Crystal  Symmetry  Theory  Remark  Result
NaY2O2  I4/mmm  r2SCAN+rVV10  -  incompressibility 28 GPa
Be3GeTe5  P1  r2SCAN+rVV10  -  incompressibility 44 GPa
Mg3WO6  Ia-3  r²SCAN  -  shear modulus 88 GPa; Young's modulus 220 GPa
Ni3Ir2Zn4GeSb  P3m1  r²SCAN  the magnetic order is undecided  net magnetization 0.09 Bohr magnetons per atom